Q: What does MS2 give for ordered PbSn0.5Si0.5O3 [R-3]?
A: The conduction-band effective mass is 0.34 mₑ.

Q: What does DFT (LDA) give for ordered Si0.5Ge1.5COS [P1]?
A: The conduction-band effective mass is 0.41 mₑ.

Task: estimate the rev-vdW-DF2 result for ordered W0.5Mo0.5S2 [Pmmn] (remark: doubtful).
Answer: conduction-band effective mass 0.68 mₑ

Q: What does DFT (r2SCAN) give for K2TlBi3S6 [C2/m]?
A: The conduction-band effective mass is 0.28 mₑ.

Task: estimate the DFT-PBEsol result for CdAlGaSe4 [I-4].
Answer: conduction-band effective mass 0.15 mₑ

Task: estimate the MS2 result for ordered CsPbBr2.75Cl0.25 [Pm].
Answer: conduction-band effective mass 0.72 mₑ

Q: What does DFT-PBE give for ordered SrTe0.25Se0.75 [Pm-3m]?
A: The conduction-band effective mass is 0.36 mₑ.

Task: estimate the r²SCAN+D3(BJ) result for an atomically thin sheet of WSSe [P-3m1] (layer number N = 1).
Answer: conduction-band effective mass 0.33 mₑ

Task: estimate the DFT-PBEsol result for ordered Cd0.25Mg0.25Zn0.5O [Pm].
Answer: conduction-band effective mass 0.16 mₑ

Task: estimate the DFT (r2SCAN) result for ordered ScIn0.5Ga0.5O3 [R3].
Answer: conduction-band effective mass 0.41 mₑ

Task: estimate the DFT-PBEsol result for CsRbSnIBr5 [Imm2].
Answer: conduction-band effective mass 0.29 mₑ

Task: estimate the DFT-PBE result for KNaTaNbO6 [F-43m] (remark: doubtful).
Answer: conduction-band effective mass 0.40 mₑ